Simulation summary

When alpha-WB (space group I41/amd) is calculated with HSE06 hybrid DFT (remark: not checked against measurements), the combined area of the spin-up and spin-down Fermi surfaces is 28.7 Å⁻², the ⟨v$_{F}$⟩ is 8.45 ×10⁵ m/s and the Fermi-level DOS per atom is 0.236 states/(eV atom). We ran ωB97X-D3(BJ) on the gas-phase reaction IrCl3 + H2O2 → Ir(OOH)Cl2 + HCl (remark: a ground state's spin is unsure) and found that its entropy of reaction at 298 K and 1 bar is -21.8 J/(mol K) and its reaction zero-point energy change ΔE$_{ZPE}$ is -8.1 kJ/mol. We ran PBEsol on HSE06 geometries on a complex of phosphorus on the germanium site and phosphorus on the silicon site (P$_\text{Ge}$–P$_\text{Si}$) in zinc-blende SiGe (an ordered alloy, charge +1, spin 1/2, about C3v symmetry, nucleus: Si with 4 Ge at 2.40 Å, 7.95 Å from the atom with the most spin, mean of 3 alike) and found that its local spin population from Voronoi analysis is 0.016 electrons. When a complex of germanium on the zirconium site and silicon on the zirconium site (Ge$_\text{Zr}$–Si$_\text{Zr}$) in monoclinic zirconia (space group P2$_{1}$/c, #14) (charge +1, C1 symmetry, local vibrational mode: the 3rd highest of 3) is calculated with r2SCAN meta-GGA (remark: its lab check passed, but had no case like this; may lie within the host's longitudinal optical band), the isotopic shift Δν in the harmonic approximation (³⁰Si relative to ²⁸Si at the Si atom of the defect) is -9.9 1/cm. We ran HISS on an N vacancy near the interface of SiO$_{2}$ on polar GaN surfaces (GaN side of interface 2, the N-face (000$\bar{1}$) of GaN facing SiO$_{2}$, 5.9 Å in, 4 Ga neighbours) (remark: one site in one model; not converged with the cell's size; the same calculation in HSE06 missed its lab check) and found that its thermodynamic charge-state transition energy (+3/+1) from the valence band top of GaN is 0.88 eV. When S on N's site next to a vacancy of N in wurtzite AlN (space group P63mc) (charge -2, atom: Al with 2 N at 2.07 to 2.11 Å, 1 S at 2.34 Å and 3 Al at 2.38 to 2.66 Å, 1.4 Å from the defect) is calculated with r2SCAN meta-GGA (remark: leaves out electrons in basins with no nucleus), the Al Bader charge q (ground state) is 1.93 e and the change in Al Bader charge relative to the perfect crystal is -0.47 e. We ran ωB97M-V/C-PCM//B3LYP-D4 on aqueous Si-N bond cleavage of SiF$_{2}$-NH in the SiF$_{2}$NH(SiH$_{2}$NH) ring (silicon nitride cluster model) by HF with H$_{3}$O⁺ (with 3 extra waters treated explicitly, 1 mol L⁻¹ preassembled etchant, via an associative path other than the lowest path identified) (remark: this method missed its lab check; a structure keeps a stray imaginary mode; ωB97M-V's Si-N barriers are far below those from measured etch rates) and found that its effective activation Gibbs energy at 25 °C (maximum rise above the lowest preceding minimum, reactants included) is 25.2 kJ/mol. When a Cl atom (bonded to Si; Cl-Si 2.09 Å; one of 2 alike) of intact adsorbed Si2Cl6 on clean GaN(10$\bar{1}$0) (surface coverage 1.01 nm⁻²) is calculated with r2SCAN ΔSCF on r2SCAN+rVV10 geometries (remark: its lab check passed, but had no case like this; partly dissociated, with a bond stretched by over 18%; at best metastable, as a reacted form is lower), the E$_{B}$(Cl 2p3/2) (adsorbate-free surface E$_{vac}$ = 0, calibrated to one experimental line) is 204.61 eV. When an ordered monolayer of the phosphonic acid C10H6F17O3P (R-PO(OH)2 → RPO3* + H2, R = 1H,1H,2H,2H-perfluorodecyl) on bare Pt(111) is calculated with r2SCAN+rVV10 on rev-vdW-DF2 geometries (remark: not checked against measurements; a small difference, which magnifies errors), the energy change per molecule added on taking the packing density from 2.50 to 3.00 per nm² (negative if energy is released) is -1.6 eV and the energy change per molecule added on taking the packing density from 3.00 to 3.75 per nm² (negative if energy is released) is -1.0 eV. We ran DD-RSH-CAM on niobium on the aluminum site (Nb$_\text{Al}$) in luzonite AlGa$_{3}$As$_{4}$ (space group P$\bar{4}$3m, #215) (atomically ordered alloy) (remark: less sure for a partly filled d or f shell; a charge may not be stable) and found that its trap level E$_{t}$ − E$_{v}$ (+1/+2) is 0.00 eV and its trap depth E$_{c}$ − E$_{t}$ (+1/+2) is 1.89 eV. We ran r2SCAN meta-GGA on layered hexagonal (held flat) GaN with Ca on 25% of the cation sites and Ge on 25% of the cation sites (stress-free, one quasi-random Ga24Ca12Ge12N48 cell) (remark: not checked against measurements) and found that its energy difference from the wurtzite phase, E − E$_{wurtzite}$ is 348.1 meV per formula unit. We ran r2SCAN on r2SCAN+rVV10 geometries on an N atom (bonded to 2 C and Hf, and to Hf of the surface) of intact adsorbed Hf(NMe2)4 on aminated monoclinic HfO2(001), with 3.8 bridging NH2 and 3.8 bridging OH per nm² (coverage 0.95 per nm²) (remark: the surface is metastable, as it has a lower form; at best metastable, as a reacted form is lower) and found that its ground-state q$_{Bader}$(N) is -1.28 e, its Bader charge of N with the core hole (hole charge included) is -1.21 e and its ΔN$_{Bader}$ of the adsorbate (core-hole state minus ground state, overestimates charge transfer) is 0.20. We ran rev-vdW-DF2//r2SCAN+rVV10 on the reaction NH3(g) → NH2* + H* (dissociative adsorption; NH2 goes to the B atom and H to the N atom) at two bonded surface atoms (bare B and bare N) on clean GaN(10-10) (1.32 nm² cell) (remark: r2SCAN+rVV10 missed its lab check on barriers; a higher saddle may lie on the way; the adsorbed state is at another site) and found that its E$_{a}$ from the adsorbed state is 1.66 eV. When an In atom (bonded to 5 O; to 6 O without the defect; 3.69 Å from the defect) at interstitial H (charge -1; as H on metal; nearest metals In at 1.7 Å, In at 1.8 Å, In at 2.7 Å, Zn at 3.4 Å and Zn at 3.6 Å) in amorphous In-Zn oxide (In:Zn = 5:1) is calculated with HSE06 on r2SCAN geometries (remark: such values missed their lab check, which had only other elements; a learned potential made the glass; usually not the lowest form at this charge), the ¹¹⁵In NQCC (C_Q) is 318 MHz. We ran LC-ωPBE-D3(BJ)/SMD//B3LYP-D4 on the reaction of F⁻(aq) with the low-k SiOCH model cluster Si(CH$_{3}$)(OH)$_{2}$-OSiH$_{3}$ that breaks the Si–O bond (1 M etchant, 4 more waters treated explicitly, associative channel) (remark: this method missed its lab check) and found that its effective activation Gibbs energy at 25 °C (maximum rise above the lowest preceding minimum, reactants included) is 70.8 kJ/mol and its log10 of the Eyring rate constant per bond (s⁻¹) at 25 °C and 1 M etchant is 0.4. When gadolinium on the magnesium site (Gd$_\text{Mg}$) in magnesium aluminate spinel (space group Fd$\bar{3}$m, #227) is calculated with DD-RSH-CAM (remark: a lower state may be missing; the host's gap may be too wide; the carriers may be the host's own; this method missed its lab check; 4f levels left out), the trap level E$_{t}$ − E$_{v}$ (−1/+1) is 8.75 eV and the trap depth E$_{c}$ − E$_{t}$ (−1/+1) is 0.49 eV. When the reaction Ga-O-H* + SiH(NMe2)3 → Ga-O-SiH(NMe2)2* + HNMe2 (next cycle's ligand exchange; following O-H* + GaMe3 → O-GaMe2* + CH4 and then O-GaMe2* + H2O → O-GaMe(OH)* + CH4 and then O-GaMe(OH)* + H2O → O-Ga(OH)2* + CH4; the grafted Ga is bonded to one O and one OH of the surface) on α-cristobalite SiO$_{2}$(101) with a single-silanol density of 4.9 nm⁻² (simulation cell of area 1.63 nm²) is calculated with HSE06-D3(BJ)//r2SCAN+rVV10 with a ωB97M-V cluster correction (remark: not checked against measurements; includes a rearrangement of the surface; the starting surface has a lower form), the adsorption energy E$_{ads}$ of the reactant (negative = exothermic) is -1.31 eV. We ran HSE06 hybrid DFT on a complex of a gallium antisite on the zinc site and lithium on the zinc site (Ga$_\text{Zn}$–Li$_\text{Zn}$) in monoclinic IGZO (InGaZnO$_{4}$) (space group P2/m, #10) (row-wise ordering of Ga and Zn, pseudo-C1 defect with charge q = +1 and electron spin S = 1/2) and found that its total spin-up minus spin-down population of the Ga atoms is -0.02 electrons, its total spin-up minus spin-down population of the In atoms is 0.00 electrons, its total spin-up minus spin-down population of the Li atoms is 0.00 electrons, its total spin-up minus spin-down population of the O atoms is 1.02 electrons and its total spin-up minus spin-down population of the Zn atoms is 0.00 electrons. When a Zn atom (bonded to 4 O at 1.86 to 2.11 Å) in amorphous GaZnO_x (Ga/Zn = 1/2) (no defects, quench #5) is calculated with HSE06 on r2SCAN geometries (remark: such values missed their lab check; a learned potential made the glass), the ⁶⁷Zn quadrupole coupling C_Q (eQV_zz/h) is 34.4 MHz. When a complex of beryllium on the silicon site and titanium on the silicon site (Be$_\text{Si}$–Ti$_\text{Si}$) in 4H-silicon carbide (space group P6$_{3}$mc, #186) (4H polytype, charge -1, spin 1/2, on the hexagonal site of Si and the quasi-cubic site of Si, about C1 symmetry, nucleus: Si with 4 C at 1.86 to 1.90 Å, 1.86 Å from the atom with the most spin, the highest in isotropic coupling's size of 3 such) is calculated with HSE06 hybrid DFT (remark: the isotropic part lacks core polarization), the ²⁹Si HFC A$_{xx}$ (principal value of smallest magnitude) is 25.7 MHz, the intermediate-magnitude principal value of the ²⁹Si hyperfine tensor is 27.5 MHz and the silicon-29 hyperfine interaction along the principal axis of strongest coupling is 29.2 MHz. When Mo(PhEt)2 adsorbed on Mo(321) precovered with 5.4 CO per nm² (1.67 nm² cell, PhEt: ethylbenzene) is calculated with rev-vdW-DF2 (remark: an adsorbate's ring lies on the surface, and has nearly left its metal), the shortest adsorbate-surface Mo-Mo bond length is 2.57 Å, the minimum adsorbate–surface C–Mo distance is 2.18 Å, the longest C-C bond length in the adsorbate is 1.54 Å and the longest Mo-C bond length in the adsorbate is 2.67 Å. We ran optB88-vdW//rev-vdW-DF2 on the reaction SiCl2I2* → SiCl2I* + I* on Co/Si-terminated CoSi2(110) (remark: not checked against measurements) and found that its reaction energy at infinite separation of the adsorbed species is -1.40 eV. When monoclinic (P21/c) ZrO2 with Ga on 9.38% of the cation sites and V on 9.38% of the cation sites (stress-free, one quasi-random Zr26Ga3V3O64 cell) is calculated with DFT (PBEsol) (remark: not checked against measurements), the calculated E$_{g}$ (counting any defect levels) is 2.07 eV. We ran optB88-vdW//rev-vdW-DF2 on the elementary step CH$_{3}$CH$_{2}$CH$_{2}$* + * → CH$_{3}$CHCH$_{2}$* + H* on Ir(100) (remark: the same calculation in rev-vdW-DF2 missed its lab check) and found that its activation energy (E$_{a}$) relative to the adsorbed reactant state is 0.28 eV. When gaseous BOCl (name: chlorooxoboron) is calculated with binary-encounter-Bethe (BEB) theory on G0W0 levels//ωB97X-D3(BJ) (remark: this method missed its lab check), the peak electron-impact TICS is 5.97 Å². We ran HSE06 hybrid DFT on a complex of titanium on the magnesium site and a magnesium monovacancy (Ti$_\text{Mg}$–V$_\text{Mg}$) in magnesium oxide (MgO) (charge +2, spin 1, about C2v symmetry, nucleus: Mg with 6 O at 2.00 to 2.24 Å, 2.24 Å from the atom with the most spin, mean of 2 alike) (remark: HSE06, which gave the structure, may spread the hole too far; the isotropic part lacks core polarization) and found that its ²⁵Mg Fermi contact term a$_{iso}$ is 2.83 MHz and its anisotropic ²⁵Mg hyperfine coupling constant b (A∥ = a + 2b) is -0.38 MHz. When a C atom (bonded to 3 H and C; one of 2 alike) of intact adsorbed Ru(EtCp)2 on uncovered (111) face of rhodium (surface coverage 1.01 nm⁻²) is calculated with PBEsol ΔSCF on r2SCAN+rVV10 geometries (remark: not checked against measurements; partly dissociated, with a bond stretched by over 18%), the core-level C 1s binding-energy shift (relative to C bonded to 3 H and C in gaseous Ru(EtCp)2, after adding the adsorbate-free surface's work function) is -0.23 eV. We ran r2SCAN+rVV10 on t-HfO$_{2}$:Gd (P42/nmc) with 6.25% Gd on the cation sublattice and 1.56% charge-compensating V_O on the O sublattice (+2% biaxial strain relative to the polar phase's (001) plane, lowest-energy orientation for this phase, one Hf$_{30}$Gd$_{2}$O$_{63}$ SQS cell) (remark: this method missed its lab check; the tetragonal cell is distorted, and is tetragonal only on average) and found that its energy relative to the polar o-phase (Pca2_1) film is 18.1 meV per formula unit. We ran LAK on r2SCAN geometries on an O atom (bonded to 4 In; 2.66 Å from the defect) at interstitial H (charge +1; as a hydroxyl; nearest metals In at 2.5 Å, In at 2.6 Å, In at 2.7 Å, In at 2.8 Å and In at 2.9 Å) in amorphous In2O3 (remark: such values missed their lab check; a learned potential made the glass) and found that its electric quadrupole coupling constant C_Q of the O-17 nucleus is 2.12 MHz. When boron on the oxygen site (B$_\text{O}$) in zinc oxide (ZnO) (+3 charge state, B relaxes to an interstitial-like position next to the vacated site) is calculated with r2SCAN meta-GGA, the off-centre shift of boron relative to the lattice site is 2.61 Å. We ran DFT (PBEsol) on N atom adsorption on the (100) surface of cubic titanium nitride (TiN) (space group Fm$\bar{3}$m, #225) (N at the terrace centre of unreconstructed vicinal (501) (terraces 10.5 Å, step line [010]), one N every 8.4 Å of step, coordination 1 N + 1 Ti, all of the terrace) (remark: not checked against measurements) and found that its E − E(most stable terrace site) is 0.12 eV. When an O atom (of a hydroxyl; neighbours Ga at 1.94 Å (which has 4 O), Zn at 2.11 Å (4 O), Zn at 2.14 Å (4 O); H at 0.974 Å; 0.97 Å from the defect) at interstitial H (charge +1; as a hydroxyl; nearest metals Ga at 2.4 Å, Zn at 2.5 Å, Zn at 2.6 Å, Ga at 2.8 Å and Ga at 3.1 Å) in amorphous GaZnO_x (Ga/Zn = 2/1) (1 eV broadening, energies calibrated against the measured ZnO peak) is calculated with r2SCAN with half a core hole (remark: such values missed their lab check; a learned potential made the glass), the O K-edge absorption onset at a cross section of 0.25 Mb is 534.67 eV, the normalized first moment of the O K-edge XAS spectrum over 528–548 eV is 540.06 eV and the position of the only O K-edge absorption peak is 539.0 eV.